First-principles data

aluminium (No. 225), [210] tensile deformation with full transverse and shear relaxation
functional: r2SCAN
transverse strain ε_[001] under an applied tensile strain of 1%: -0.3 %
transverse strain ε_[001] under an applied tensile strain of 2.5%: -0.8 %
transverse strain ε_[001] under an applied tensile strain of 5%: -1.6 %
transverse strain ε_[001] under an applied tensile strain of 7.5%: -2.5 %
transverse strain ε_[001] under an applied tensile strain of 10%: -3.7 %
transverse strain ε_[001] under an applied tensile strain of 12.5%: -5.0 %

lithium metatantalate (No. 161), LiNbO3-type phase, compressed in the [10-10] direction under uniaxial stress conditions
functional: r2SCAN
ε_trans (⊥ load, ⊥ [-12-10]) at ε_axial = −0.8%: 0.2 %
ε_trans (⊥ load, ⊥ [-12-10]) at ε_axial = −2%: 0.6 %
ε_trans (⊥ load, ⊥ [-12-10]) at ε_axial = −4%: 1.1 %
ε_trans (⊥ load, ⊥ [-12-10]) at ε_axial = −6%: 1.8 %
ε_trans (⊥ load, ⊥ [-12-10]) at ε_axial = −8%: 2.5 %
ε_trans (⊥ load, ⊥ [-12-10]) at ε_axial = −10%: 3.2 %

elemental ruthenium (No. 225), [111] tensile deformation with full transverse and shear relaxation
functional: r2SCAN
remark: past the first instability in r2SCAN
transverse strain ε_[1-10] under an applied tensile strain of 20%: -2.7 %
transverse strain ε_[1-10] under an applied tensile strain of 22.5%: -3.0 %
transverse strain ε_[1-10] under an applied tensile strain of 25%: -3.3 %

aluminium nitride (No. 186), ordered alloy with germanium at a site fraction x = 1/8 on the aluminum sublattice, wurtzite-type, uncharged Al7GeN8 cell in space group P3m1, [0001] tensile loading with all other stresses relaxed to zero
functional: r2SCAN
remark: run without spin, though a magnetic state lies lower at the highest stress
transverse strain ε_[2-1-10] under an applied tensile strain of 13.8%: -1.8 %
transverse strain ε_[2-1-10] under an applied tensile strain of 14.4%: -1.8 %
transverse strain ε_[2-1-10] under an applied tensile strain of 14.7%: -1.4 %